Computed values

With PBEsol (partly with r2SCAN force constants) + T-matrix and Boltzmann transport, we obtain for Mo on C's site in 4H-SiC (space group P63mc) (4H polytype, hexagonal (h) C site, neutral, Mo relaxed off the site, like an interstitial beside a vacancy, 1e20 defects/cm³, averaged over directions) (remark: the same calculation in r2SCAN missed its lab check; from a small supercell, whose images affect the defect strongly) a κ_ph at T = 200 K of 203 W/(m·K), a κ_ph at T = 400 K of 97.1 W/(m·K) and a κ_ph at T = 600 K of 69.0 W/(m·K).